Computed values

Compound, Space group, Case, Functional, Result
MgZrSb, -, "(100) film, about 11 Å thick (on the ordered crystal's own axes)", DFT-PBEsol, electronic density of states near the Fermi level (within about 0.2 eV) 0.507 states/eV per atom
SnBa2Te3, "C2/c, no. 15", "(001) slab, 13.6 Å thick film", hybrid DFT (HSE06), electron affinity 2.02 eV
Ni3CoCa2As4, "C222, no. 21", -, DFT (r2SCAN), lattice parameter along the a axis 5.803 Å; lattice constant b 5.806 Å; c-axis lattice parameter 9.621 Å
GaGeS3, "P-31m, no. 162", -, rev-vdW-DF2, formation enthalpy -0.50 eV per atom